Simulation summary

| Formula | Case | Theory | Remark | Result |
|---|---|---|---|---|
| amorphous indium-gallium oxide (2:1 In:Ga) | 13 O atoms (those within 4 Å of the defect) at an O vacancy (charge +2; the missing O was bonded to 2 In and 2 Ga; nearest metals In at 1.8 Å, Ga at 2.1 Å, In at 2.2 Å, Ga at 2.6 Å and Ga at 3.4 Å) | r2SCAN | not checked against measurements; a learned potential made the glass; includes a lasting rearrangement of the glass; without the cell's charged background, about 0.2 eV higher per unit of positive charge | mean initial-state O 1s binding-energy shift (relative to the same atoms without the defect) -0.03 eV |
| amorphous In-Ga-Zn oxide (In:Ga:Zn = 2:1:1) | 13 O atoms (those within 4 Å of the defect) at an O vacancy (charge 0; the missing O was bonded to 2 In, 1 Ga and 1 Zn; nearest metals Ga at 2.2 Å, Zn at 2.2 Å, In at 2.3 Å, In at 2.6 Å and In at 3.0 Å) | r2SCAN | not checked against measurements; a learned potential made the glass; includes a lasting rearrangement of the glass | mean initial-state O 1s binding-energy shift (relative to the same atoms without the defect) 0.19 eV |
| non-crystalline In–Ga–Zn oxide with [In]:[Ga]:[Zn] = 2:3:1 | 10 O atoms (those within 4 Å of the defect) at an O vacancy holding one H (charge -1; as H on metal; the missing O was bonded to 2 In and 1 Ga; nearest metals In at 1.6 Å, Ga at 2.4 Å, In at 2.4 Å, Ga at 2.8 Å and Zn at 3.1 Å) | r2SCAN | not checked against measurements; a learned potential made the glass; metals trap two of the electrons, and in HSE06 such forms are almost never as stable as charge +1; without the cell's charged background, about 0.2 eV higher per unit of positive charge | mean initial-state O 1s binding-energy shift (relative to the same atoms without the defect) -0.12 eV |
| amorphous indium-gallium oxide (1:1 In:Ga) | 10 O atoms (those within 4 Å of the defect) at interstitial H (charge -1; as H on metal; nearest metals Ga at 1.7 Å, Ga at 2.0 Å, In at 3.1 Å, In at 3.1 Å and In at 3.3 Å) | r2SCAN | not checked against measurements; a learned potential made the glass; usually not the lowest form at this charge; without the cell's charged background, about 0.2 eV higher per unit of positive charge | mean initial-state O 1s binding-energy shift (relative to the same atoms without the defect) -0.19 eV |
| non-crystalline In–Ga–Zn oxide with [In]:[Ga]:[Zn] = 3:1:1 | 16 O atoms (those within 4 Å of the defect) at an O vacancy with one H 2.7 Å away (charge -1; as H on metal; the missing O was bonded to 4 In; the metals nearest to the vacant site are In at 1.9 Å, In at 2.3 Å, In at 2.6 Å, In at 2.7 Å and In at 2.8 Å) | r2SCAN | not checked against measurements; a learned potential made the glass; it may ionize in a larger cell; metals trap two of the electrons, and in HSE06 such forms are almost never as stable as charge +1; without the cell's charged background, about 0.2 eV higher per unit of positive charge | mean initial-state O 1s binding-energy shift (relative to the same atoms without the defect) -0.08 eV |
| amorphous gallium-zinc oxide (1:2 Ga:Zn) | 12 O atoms (those within 4 Å of the defect) at interstitial H (charge -1; as H on metal; nearest metals Zn at 1.6 Å, Zn at 1.7 Å, Zn at 2.0 Å, Zn at 2.7 Å and Zn at 3.4 Å) | r2SCAN | not checked against measurements; a learned potential made the glass; usually not the lowest form at this charge; without the cell's charged background, about 0.2 eV higher per unit of positive charge | mean initial-state O 1s binding-energy shift (relative to the same atoms without the defect) -0.24 eV |
| non-crystalline In–Ga–Zn oxide with [In]:[Ga]:[Zn] = 1:1:2 | 11 O atoms (those within 4 Å of the defect) at an O vacancy (charge 0; the missing O was bonded to 2 In and 1 Ga; nearest metals Ga at 1.5 Å, In at 1.7 Å, In at 2.2 Å, Ga at 3.3 Å and Ga at 3.5 Å) | r2SCAN | not checked against measurements; a learned potential made the glass | mean initial-state O 1s binding-energy shift (relative to the same atoms without the defect) -0.12 eV |
| non-crystalline In–Ga–Zn oxide with [In]:[Ga]:[Zn] = 3:2:1 | 14 O atoms (those within 4 Å of the defect) at an O vacancy (charge +2; the missing O was bonded to 1 In, 1 Ga and 1 Zn; nearest metals In at 2.2 Å, Ga at 2.5 Å, Zn at 2.7 Å, Zn at 2.7 Å and In at 3.5 Å) | r2SCAN | not checked against measurements; a learned potential made the glass; without the cell's charged background, about 0.2 eV higher per unit of positive charge | mean initial-state O 1s binding-energy shift (relative to the same atoms without the defect) 0.15 eV |
| non-crystalline In–Ga–Zn oxide with [In]:[Ga]:[Zn] = 2:1:3 | 90 O atoms, melt-quench model no. 5, without defects | r2SCAN | not checked against measurements; a learned potential made the glass | mean initial-state O 1s binding-energy shift (of the 3 bonded to 3 In, relative to the mean of all) -0.42 eV; mean initial-state O 1s binding-energy shift (of the 8 bonded to 3 In and 1 Zn, relative to the mean of all) 0.02 eV; mean initial-state O 1s binding-energy shift (of the 11 bonded to 1 In, 1 Ga and 1 Zn, relative to the mean of all) -0.03 eV; mean initial-state O 1s binding-energy shift (of the 5 bonded to 1 In, 1 Ga and 2 Zn, relative to the mean of all) 0.05 eV; mean initial-state O 1s binding-energy shift (of the 3 bonded to 1 In and 2 Zn, relative to the mean of all) -0.42 eV; mean initial-state O 1s binding-energy shift (of the 10 bonded to 1 In and 3 Zn, relative to the mean of all) 0.12 eV |
| amorphous Ga-Zn oxide (Ga:Zn = 1:5) | 11 non-hydroxyl O atoms (those within 4 Å of the defect) at interstitial H (charge -1; as a hydroxyl; nearest metals Zn at 2.3 Å, Zn at 2.4 Å, Zn at 2.6 Å, Ga at 2.6 Å and Zn at 2.6 Å) | r2SCAN | not checked against measurements; a learned potential made the glass; metals trap two of the electrons, and in HSE06 such forms are almost never as stable as charge +1; includes a lasting rearrangement of the glass; without the cell's charged background, about 0.2 eV higher per unit of positive charge | mean initial-state O 1s binding-energy shift (relative to the same atoms without the defect) -0.05 eV |
| amorphous Ga$_2$O$_3$ | 13 non-hydroxyl O atoms (those within 4 Å of the defect) at interstitial H (charge -1; as a hydroxyl; nearest metals Ga at 2.4 Å, Ga at 2.4 Å, Ga at 2.6 Å, Ga at 2.6 Å and Ga at 2.6 Å) | r2SCAN | not checked against measurements; a learned potential made the glass; metals trap two of the electrons; includes a lasting rearrangement of the glass; without the cell's charged background, about 0.2 eV higher per unit of positive charge | mean initial-state O 1s binding-energy shift (relative to the same atoms without the defect) -0.09 eV |
| non-crystalline In–Ga–Zn oxide with [In]:[Ga]:[Zn] = 1:3:2 | 10 non-hydroxyl O atoms (those within 4 Å of the defect) at interstitial H (charge -1; as a hydroxyl; nearest metals Ga at 2.3 Å, Zn at 2.5 Å, Zn at 3.0 Å, In at 3.2 Å and Zn at 3.4 Å) | r2SCAN | not checked against measurements; a learned potential made the glass; metals trap two of the electrons, and in HSE06 such forms are almost never as stable as charge +1; without the cell's charged background, about 0.2 eV higher per unit of positive charge | mean initial-state O 1s binding-energy shift (relative to the same atoms without the defect) 0.00 eV |
| amorphous gallium-zinc oxide (2:1 Ga:Zn) | 11 O atoms (those within 4 Å of the defect) at interstitial H (charge -1; as H on metal; nearest metals Ga at 1.6 Å, Ga at 3.3 Å, Ga at 3.4 Å, Ga at 3.5 Å and Ga at 3.5 Å) | r2SCAN | not checked against measurements; a learned potential made the glass; usually not the lowest form at this charge; without the cell's charged background, about 0.2 eV higher per unit of positive charge | mean initial-state O 1s binding-energy shift (relative to the same atoms without the defect) -0.16 eV |
| non-crystalline In–Ga–Zn oxide with [In]:[Ga]:[Zn] = 1:3:6 | 11 non-hydroxyl O atoms (those within 4 Å of the defect) at interstitial H (charge -1; as a hydroxyl; nearest metals Zn at 2.6 Å, Zn at 2.6 Å, Zn at 2.6 Å, Ga at 2.7 Å and Zn at 2.7 Å) | r2SCAN | not checked against measurements; a learned potential made the glass; metals trap two of the electrons, and in HSE06 such forms are almost never as stable as charge +1; includes a lasting rearrangement of the glass; without the cell's charged background, about 0.2 eV higher per unit of positive charge | mean initial-state O 1s binding-energy shift (relative to the same atoms without the defect) -0.15 eV |
| amorphous indium-zinc oxide (5:1 In:Zn) | 21 O atoms (those within 4 Å of the defect) at an O vacancy holding two H (charge 0; as two H on metals; the missing O was bonded to 3 In; nearest metals In at 1.8 Å, In at 2.2 Å, In at 2.3 Å, In at 3.1 Å and In at 3.3 Å) | r2SCAN | not checked against measurements; a learned potential made the glass; includes a lasting rearrangement of the glass | mean initial-state O 1s binding-energy shift (relative to the same atoms without the defect) 0.03 eV |